DFT results

With DD-PBE0 on HSE06 geometries, we obtain for the indium-vacancy pair (In_Ge–v_Ge) in Ge (at the measured lattice, charge -2, spin 1/2, about C2h symmetry, nucleus: Ge with 3 Ge at 2.45 to 2.50 Å and 1 In at 2.86 Å, with the most spin, mean of 4 alike) (remark: probably depends on the cell's size; sensitive to the k-mesh; the isotropic part lacks core polarization) a ⁷³Ge Fermi contact hyperfine interaction of -44.5 MHz and a ⁷³Ge anisotropic hf coupling A_aniso (A∥ = A_iso + 2A_aniso) of -4.18 MHz.